{"compound": "ZrO2", "space_group": "P42/nmc", "system": "(100) surface, 7.2 Å film", "observed": "ZrO2 (tetragonal, P42/nmc): mean surface energy = 0.9 J/m² (nanostructure, surface enthalpy, nanocrystalline samples, area from XRD crystallite size, oxide melt solution calorimetry)", "method": "vdW-DF", "surface energy γ [J m-2]": 1.1}
{"compound": "PtNi₃", "space_group": "C2/m", "system": "(100) slab, 4.2 Å thick", "method": "SevenNet-0 (machine-learned potential)", "surface energy γ [J m-2]": 1.7}